DFT results

an independent-particle absorption spectrum (r²SCAN, shifted to G0W0's gap) gives Be(OH)F [Pmn21] (gap: G0W0, wavelength: 157, thickness: 500) a calculated absorption onset relative to the band gap of 0.20 eV, a spread in the absorption edge across light polarizations of 0.52 eV, an optical absorption coefficient α at 157 nm of 0.00 per μm, a maximum theoretical power conversion efficiency (PCE) of a solar absorber layer 500 nm thick of 0.0 % and a V_d of 151.2.
r²SCAN predicts that YPb3 [Pm-3m] has a formation energy from the elements of -0.37 eV atom⁻¹. In the lab, YPb3 (Pm-3m) shows a formation enthalpy of -112.1 kJ/mol, or -0.2905 eV/atom (direct isoperibol calorimetry).